Computed values

K2AgV2F14 [P2_1] by r²SCAN+U+rVV10 => maximum on-site magnetic moment 0.45 μB, magnetization 0.00 T, energy of the lowest non-ferromagnetic order relative to the ferromagnetic state -73 meV per magnetic atom